{"formula": "YCu6Au6", "sg": "Immm", "case": "(010) surface", "xc": "DFT-r2SCAN", "surface energy γ [J m⁻²]": 1.21}
{"formula": "RbTbS2", "sg": "R-3m", "case": "(0001) surface", "xc": "DFT-r2SCAN", "surface energy γ [J m⁻²]": 0.53}
{"formula": "Ca18Mg5PtO24", "sg": "P-1", "case": "(001) surface", "xc": "DFT-r2SCAN", "surface energy γ [J m⁻²]": 1.20}
{"formula": "LiPrSi2O6", "sg": "C2/c", "case": "(110) slab", "xc": "DFT-r2SCAN", "surface energy γ [J m⁻²]": 0.81}